{"compound": "MgCd2Zn3O6", "space_group": "P31m", "method": "r2SCAN+D3(BJ)", "E_f [eV atom⁻¹]": -1.67}
{"compound": "Sc2ZrO", "space_group": "Cmmm", "method": "DFT-PBEsol", "Debye temperature from elastic wave velocities [K]": 422.6}
{"compound": "Ca2CuAgTe2F2", "space_group": "P-4m2", "method": "DFT-r2SCAN", "D_calc [g/cm3]": 5.675, "nearest-neighbor distance averaged over all atoms [angstrom]": 2.591, "Cu–neighbour distance averaged over the 8 closest atoms [angstrom]": 2.846, "Ag–neighbour distance averaged over the 8 closest atoms [angstrom]": 2.846}
{"compound": "ScCoCuIn", "space_group": "F-43m", "method": "DFT-PBEsol", "mean density of states in a window of roughly ±0.4 eV centred on EF [states/eV per atom]": 0.745, "electron spin polarization in an energy window around EF [%]": -9.95, "largest on-site spin moment [μB]": 0.396}